PBEsol run on MnCo2As2 (space group P-3m1, trigonal) finished: density of states within about 0.4 eV of the Fermi level = 0.847 states/eV per atom, spin polarisation near the Fermi level = 8.31 %, largest spin moment on one atom = 2.565 μB
r2SCAN run on Pt2CoRu5Al8 (space group I4/mmm) finished: density of states within about 0.4 eV of the Fermi level = 0.449 states/eV per atom, energy of mixing from PtCo3Al4 and PtRu3Al4 in the P4/mmm structure = -15.58 meV/atom
LAK run on NbMoSn2S8 (space group Pmm2, orthorhombic), neutral antisite Nb on the Sn sublattice (site 2 of 2), 24-atom cell finished: density of states within about 0.4 eV of the Fermi level = 0.354 states/eV per atom
HSE06 run on Sc2Ni12P7 (space group P-6, hexagonal) finished: density of states within about 0.4 eV of the Fermi level = 0.363 states/eV per atom
GFN1-xTB (tight binding) run on Ge6C (space group C2/m, monoclinic) finished: density of states within about 0.4 eV of the Fermi level = 0.075 states/eV per atom
WC run on L12 TiAl3 (space group Pm-3m), Mg substituting for Ti, 1 in 8 finished: density of states within about 0.4 eV of the Fermi level = 0.539 states/eV per atom
r²SCAN+SOC run on Ca2IrZn6 (space group P-3m1, trigonal) finished: density of states within about 0.4 eV of the Fermi level = 0.355 states/eV per atom
r²SCAN+SOC run on Li2SrAg2P2 (space group R-3m), Sn substituting for P, 1 in 8 finished: density of states within about 0.4 eV of the Fermi level = 0.123 states/eV per atom
TM run on MgRuFeP2 (space group I-4m2, tetragonal), Pt atom occupying a Ru lattice site, 1 in 5 finished: density of states within about 0.4 eV of the Fermi level = 0.434 states/eV per atom
SOGGA run on Fe5Sb4 (space group I4/m, tetragonal) finished: density of states within about 0.4 eV of the Fermi level = 0.921 states/eV per atom, spin polarisation near the Fermi level = -33.61 %, largest spin moment on one atom = 2.107 μB
r²SCAN+SOC run on Ba3Sr2In4 (space group P-3m1), Na substituting for Sr, 1 in 8 finished: density of states within about 0.4 eV of the Fermi level = 0.725 states/eV per atom
r2SCAN run on Ba2MgGa7 (space group P-4m2, tetragonal), Sn atom occupying a Mg lattice site, 1 in 4 finished: density of states within about 0.4 eV of the Fermi level = 0.264 states/eV per atom
PBEsol run on CoCuAl4 (space group P3m1, trigonal), neutral Co vacancy, 24-atom cell finished: density of states within about 0.4 eV of the Fermi level = 0.450 states/eV per atom, net spin moment of the cell = 0.000 μB, largest spin moment on one atom = 0.000 μB
HSE06 run on SrCa8Mg4 (space group C2/m), Hf substituting for Ca (14-fold site), 1 in 16 finished: density of states within about 0.4 eV of the Fermi level = 0.844 states/eV per atom
r2SCAN run on Ti3Se4 (space group P6_3/m, hexagonal), Zr atom occupying a Ti lattice site, 1 in 12 (remark: doubtful: the average over energy may be far from the value at the Fermi level itself, and can even change the other way) finished: density of states within about 0.4 eV of the Fermi level = 0.591 states/eV per atom
rVV10 run on D019 Ti3In (space group P63/mmc) finished: density of states within about 0.4 eV of the Fermi level = 1.233 states/eV per atom
r2SCAN run on YZr5Zn6 (space group Immm, orthorhombic) finished: density of states within about 0.4 eV of the Fermi level = 0.633 states/eV per atom
r2SCAN run on Ge2Te3, Al atom occupying a Ge lattice site (4-fold site) in a sheet, 6.25% Al finished: density of states within about 0.4 eV of the Fermi level = 0.415 states/eV per atom
vdW-DF-C09 run on ZrNiSi (space group Imm2, orthorhombic) finished: density of states within about 0.4 eV of the Fermi level = 0.584 states/eV per atom
HSE06 run on Nb2WReSe8 (space group Pmm2), neutral Re-on-Nb antisite (site 2 of 2), 24-atom cell finished: density of states within about 0.4 eV of the Fermi level = 0.173 states/eV per atom, spin polarisation near the Fermi level = 22.67 %, net spin moment of the cell = 1.482 μB, largest spin moment on one atom = 0.433 μB
r2SCAN run on YAu4Sn (space group P4/mmm, tetragonal), neutral Sn vacancy, 24-atom cell finished: density of states within about 0.4 eV of the Fermi level = 0.359 states/eV per atom
HSE06 run on MgZr2In5 (space group Pbam), Pb substituting for In (site 2 of 3), 1 in 20 finished: density of states within about 0.4 eV of the Fermi level = 0.380 states/eV per atom
HSE06 run on Mn2CoPtNi8 (space group P2/m, monoclinic) finished: density of states within about 0.4 eV of the Fermi level = 0.238 states/eV per atom, spin polarisation near the Fermi level = -14.20 %, largest spin moment on one atom = 4.020 μB
PBEsol run on MgCu5 (space group R32, rhombohedral), neutral H in an interstitial position, 24-atom cell finished: density of states within about 0.4 eV of the Fermi level = 0.280 states/eV per atom
r2SCAN run on Ta4SnC2As (space group P-6m2, hexagonal) finished: density of states within about 0.4 eV of the Fermi level = 0.374 states/eV per atom
HISS run on Ba2AgB2O6 (space group C2/m, monoclinic), Si atom occupying a B lattice site, 1 in 6 (remark: doubtful: the average over energy may be far from the value at the Fermi level itself, and can even change the other way) finished: density of states within about 0.4 eV of the Fermi level = 0.078 states/eV per atom
r2SCAN run on La5YAs6 (space group C2/m), neutral As vacancy (site 1 of 2), 36-atom cell finished: density of states within about 0.4 eV of the Fermi level = 0.246 states/eV per atom
r²SCAN+rVV10 run on Ti2NiB2 (space group P4/mbm, tetragonal), Mn atom occupying a Ni lattice site, 1 in 8 finished: density of states within about 0.4 eV of the Fermi level = 0.571 states/eV per atom
PBEsol run on rock-salt InN (space group Fm-3m), Na substituting for In, 1 in 16 finished: density of states within about 0.4 eV of the Fermi level = 0.408 states/eV per atom
GFN1-xTB (tight binding) run on AuCu2I2Br2 (space group Cmm2, orthorhombic) finished: density of states within about 0.4 eV of the Fermi level = 2.108 states/eV per atom
HSE06 run on Ti4Ru5Ga (space group P4/mmm, tetragonal), Si atom occupying a Ga lattice site, 1 in 4 finished: density of states within about 0.4 eV of the Fermi level = 0.153 states/eV per atom
MVS run on MgVRuCo (space group F-43m, cubic) finished: density of states within about 0.4 eV of the Fermi level = 0.442 states/eV per atom